DFT results

optB88-vdW//rev-vdW-DF2 predicts that the reaction Al(N(CH3)2)2(Cp)* → Al(N(CH3)2)2* + (Cp)* on Al-terminated γ-TiAl(110) (remark: the same calculation in rev-vdW-DF2 missed its lab check) has a transition-state energy relative to the adsorbed reactant of 0.28 eV and an apparent activation energy relative to the gas-phase reactant of -2.39 eV.
r2SCAN-D4//ωB97X-D3(BJ) gives the reaction CF$_2$=CH(g) → C$_2$HF(g) + F(g) (parent molecule: 2,2-difluorovinyl radical) (remark: not checked against measurements) a bond dissociation energy at 0 K of 3.07 eV.
PBE0-D3(BJ)//ωB97X-D3(BJ) predicts that gaseous MoO2Cl2(NHMe2) (name: dichloro(dimethylamine)dioxomolybdenum) (remark: not checked against measurements) has a vertical ionization energy of 10.39 eV, an adiabatic ionisation energy (cation relaxes to weakly associated fragments) of 8.35 eV, a vertical EA of 1.60 eV, an adiabatic electron affinity (AEA) of 2.15 eV and a vertical detachment energy (VDE) of the anion of 2.52 eV.
transition-state theory on r2SCAN+rVV10 gives the reaction Ge-H* + MoO2Cl2 → Ge-Cl* + MoHO2Cl (ligand's swap with surface hydrogen) on Ge(100)-(2×1), with one H on each dimer atom (1.28 nm² cell) (remark: not checked against measurements; the products lie above the transition state) a lg(k/s⁻¹), adsorbed state → TS, at 300 °C of 4.6 and a lg(k/s⁻¹), adsorbed state → TS, at 400 °C of 5.8.
r2SCAN+rVV10 gives the band of the Si-O stretch of OH bonded to Si (mixed with the motion of the slab's own bonds; the higher in wavenumber of 2 such; one mode per cell) at the reacting site after the step Hf-O-H* + ZrCl4 → Hf-O-ZrCl3* + HCl (earlier: HfCl4 binds at O-H and loses Cl as HCl, then H2O replaces the grafted group's Cl with OH, releasing HCl (three times)) on SiO$_2$(101) (α-cristobalite, 4.9 single silanols/nm²) (1.6 nm² cell) (remark: not checked against measurements; the product may have lower forms) an out-of-plane IR intensity per cell of 15 km/mol.
DFT-r2SCAN predicts that C on P's site in zinc-blende BP in F-43m (charge -1) has a C self-force constant (same in all directions) of 20.7 eV/Å².
ωB97M-V without VV10//ωB97X-D3(BJ) predicts that gaseous Ti(NMe2)2(OH)2 (name: bis(dimethylamido)dihydroxotitanium) (remark: not checked against measurements) has a static isotropic electronic polarizability α$_{iso}$ of 17.8 Å3.
PBE0-D3(BJ)/SMD//B3LYP-D4 gives F⁻-induced Si–N scission of Si(OSiH$_3$)$_3$-NHSiH$_3$ (SiON cluster model) in water (3 further explicit waters, etchant at 1 mol/L, associative path) (remark: this method missed its lab check; the change with temperature is unreliable; ωB97M-V's Si-N barriers are far below those from measured etch rates) a common logarithm of the transition-state theory (TST) rate per bond per second in 1 molar etchant at 80 °C of -0.7.
r2SCAN+rVV10//rev-vdW-DF2 predicts that the step in which adsorbed CHCHCHCO and adsorbed O react to give adsorbed CCHCHCO and adsorbed OH on Ru(0001) (remark: not checked against measurements) has an energy change of the surface reaction, each species adsorbed on its own of 0.40 eV.
DD-PBE0 on HSE06 geometries gives the Al$_\text{Si}$–Pt$_\text{Si}$ complex in diamond cubic Si in Fd-3m (charge 0, spin 1/2, about C1 symmetry, nucleus: Si with 1 Pt at 2.34 Å and 3 Si at 2.34 to 2.39 Å, 4.02 Å from the atom with the most spin) a net spin within the atom's Voronoi cell of 0.079 electrons.
RPA predicts that the (100) twin domain boundary in β-Ga$_2$O$_3$ (remark: not checked against measurements; a coarse k-mesh) has a grain boundary energy of 0.011 J/m2.
RPBE-D3//r2SCAN+rVV10 predicts that SiH3(NMe2) adsorbed on β-Si3N4(0001) with 6.0 OH and 6.0 NH per nm² (coverage 0.67 per nm², intact) (remark: not checked against measurements; the surface is metastable, as it has a lower form) has an E$_{slab}$+ads − E$_{slab}$ − E$_{ads}$,free of -0.65 eV.
DFT-PBEsol gives Ru at the Σ5 [001] symmetric tilt grain boundary with (310) boundary plane in fcc Cu (substituting for Cu, 4.95 solute atoms per nm²) (remark: the functionals differ on the solute's moment) a moment on the Ru solute atom of 0.00 μB.
ωB97M-V/SMD//B3LYP-D4 predicts that the aqueous cleavage of the Si-O bond of Si(CH2SiH3)(OH)2-OSiH3 (a cluster model of a low-k film or a silane's monolayer) by acid hydrolysis with H3O⁺ (3 further explicit waters, etchant at 1 mol/L, associative path) (remark: this method missed its lab check; the change with temperature is unreliable; probably too high, as the hydronium must stay beside the bond) has a Gibbs energy of activation at 80 °C taken as the largest increase from the reactants or any preceding minimum of 109.7 kJ/mol, a common logarithm of the transition-state theory (TST) rate per bond per second in 1 molar etchant at 80 °C of -3.4, a Gibbs energy of activation at 160 °C taken as the largest increase from the reactants or any preceding minimum of 125.7 kJ/mol and a common logarithm of the transition-state theory (TST) rate per bond per second in 1 molar etchant at 160 °C of -2.2.
scalar-relativistic r2SCAN gives an isolated pair of neutral P and Sb atoms (lowest electronic state found, the interaction energy over the bare nuclei's repulsion) (remark: not checked against measurements) an interatomic screening function at 1.3 Å separation of 0.00436, an interatomic screening function at 1.4 Å separation of 0.00300, an interatomic screening function at 1.5 Å separation of 0.00192, an interatomic screening function at 1.6 Å separation of 0.00109, an interatomic screening function at 1.8 Å separation of 8e-06 and an interatomic screening function at 2 Å separation of -0.000517.
DFT-PBEsol predicts that ZrB$_2$ in P6/mmm (AlB2-type structure, in shear on (11-22) along [-1-123], other stresses relaxed) has a true shear stress at a shear strain of 1.4% of 2.65 GPa, a true shear stress at a shear strain of 3.5% of 6.62 GPa, a true shear stress at a shear strain of 7% of 13.2 GPa, a true shear stress at a shear strain of 10.5% of 19.6 GPa, a true shear stress at a shear strain of 14% of 25.6 GPa and a true shear stress at a shear strain of 17.5% of 30.9 GPa.
DFT-r2SCAN predicts that an O atom (bonded to 3 In and 1 Ga; 2.99 Å from the defect) at an O vacancy holding one H (charge -1; as H on metal; the missing O was bonded to 1 In, 1 Ga and 1 Zn; nearest metals Ga at 1.9 Å, Zn at 1.9 Å, In at 2.2 Å, In at 3.5 Å and Ga at 3.5 Å) in amorphous multicomponent oxide with In, Ga and Zn cations in a mole ratio of 2:1:2 (remark: such values missed their lab check; a learned potential made the glass; it may ionize in a larger cell; metals trap two of the electrons, and in HSE06 such forms are almost never as stable as charge +1) has a C_Q (e²qQ/h) of ¹⁷O of 2.83 MHz and an asymmetry parameter η of the electric field gradient tensor of 0.69.
HISS + transition-state theory with a kT/h prefactor predicts that V_O near the a-HfO$_2$/a-InGa$_3$Zn$_2$O$_8$ interface (0.9 Å into the amorphous HfO2 from interface 2, total charge +2, reaction: H in the O vacancy + H on a nearby anion → the vacancy + H2) (remark: one path at one site in one model; not checked against measurements) has a log10 of the zero-point-energy-corrected forward reaction frequency in Hz (s⁻¹) at 125 °C of -10.9, a log10 of the zero-point-energy-corrected forward reaction frequency in Hz (s⁻¹) at 400 °C of -0.9, a zero-point-corrected log10 of the reverse reaction rate in s⁻¹ at 125 °C of 8.6 and a zero-point-corrected log10 of the reverse reaction rate in s⁻¹ at 400 °C of 10.6.
PBEsol ΔSCF on HSE06 geometries gives a C atom (bonded to 4 Si at 1.85 to 2.00 Å; 2.0 Å from the defect's centre; 1.3 Å into the 4H-SiC from the interface at the Si face (0001) of 4H-SiC) at a Si dangling bond (backed by three C) (charge -1; 0.5 Å into the 4H-SiC from the interface at the Si face (0001) of 4H-SiC) in a stack of nitrided 4H-SiC/SiO$_2$ stack with (0001) and (000-1) interfaces (remark: atoms' shifts narrowly missed their lab check; one small model of the interface) a C 1s CLS vs. the mean BE inside defect-free 4H-SiC of -0.67 eV, an initial-state component of the C 1s binding-energy shift, referenced to the average peak position inside pristine 4H-SiC of -0.65 eV and a final-state shift ΔE$_{final}$(C 1s) vs. the mean line inside defect-free 4H-SiC of -0.02 eV.
r2SCAN+rVV10 predicts that polar orthorhombic (Pca21) Hf0.5Zr0.5O2 with Ge on 6.25% of the cation sites ((111) film at -2% biaxial strain, one quasi-random Hf15Zr15Ge2O64 cell) has a volume per cation of 32.69 Å3, an average anion off-centring along the polar direction, relative to the fluorite sites of 0.253 Å and an in-plane film stress, averaged over the two in-plane directions (tensile > 0) of -8.3 GPa.
LAK on r2SCAN geometries predicts that an O atom (bonded to 3 In and 1 Zn; 3.60 Å from the defect) at an O vacancy holding one H (charge +1; as H on metal; the missing O was bonded to 2 In and 2 Zn; nearest metals Zn at 1.7 Å, Zn at 2.0 Å, In at 2.1 Å, In at 3.0 Å and In at 3.5 Å) in amorphous InGaZnO4 (cooled at 270 K/ps) (remark: such values missed their lab check; a learned potential made the glass) has a C_Q (e²qQ/h) of ¹⁷O of 3.10 MHz.
scalar-relativistic r2SCAN gives an isolated neutral Be–La atom pair (lowest electronic state found) a highest occupied molecular orbital energy at a separation of 0.9 Å of -3.45 eV, a highest occupied molecular orbital energy at a separation of 1 Å of -3.37 eV, a highest occupied molecular orbital energy at a separation of 1.1 Å of -3.31 eV, a highest occupied molecular orbital energy at a separation of 1.2 Å of -3.27 eV, a highest occupied molecular orbital energy at a separation of 1.3 Å of -3.24 eV and a highest occupied molecular orbital energy at a separation of 1.4 Å of -3.21 eV.
scalar-relativistic PBE0 gives an isolated pair of neutral H and As atoms (lowest electronic state found, head-on collision, by centre-of-mass energy) (remark: not checked against measurements) a distance of closest approach at 1000 eV of 0.1667 Å and a distance of closest approach at 3000 eV of 0.0858 Å.
PBEsol on r2SCAN+rVV10 geometries gives rutile-phase TiO$_2$ containing 2 Ga in place of Ti and 1 vacant O site per 16 formula units (lowest arrangement found, stress-free, space group Cm, the ideal rutile cell's axes a ≤ b) (remark: not checked against measurements) a mean Z*$_{aa}$(O) of -2.82 e, an average Z*$_{bb}$(O) of -2.82 e and an average Born effective charge of O along the c axis of -3.49 e.